| Formula | Space group | System | Method | Remark | Result |
|---|---|---|---|---|---|
| monoclinic HfO2 | P21/c | Nb on Hf's site next to interstitial H, charge +1, spin 1/2, about C1 symmetry, nucleus: Nb with 7 O at 2.05 to 2.20 Å and 1 H at 2.33 Å, part of the defect and with the most spin | PBEsol on HSE06 geometries | not checked against measurements | ⁹³Nb NQCC -72.6 MHz |
| monoclinic ZrO2 | P21/c | C on O's site next to Nb on Zr's site, charge -2, spin 1/2, on the O site with 4 Zr at a mean 2.21 Å, about C1 symmetry, nucleus: Nb with 1 C at 2.02 Å and 6 O at 2.10 to 2.33 Å, part of the defect and with the most spin | hybrid DFT (HSE06) | not checked against measurements; the sign means little, as η is near 1 | ⁹³Nb NQCC 99.4 MHz; EFG asymmetry (Vxx − Vyy)/Vzz 0.93 |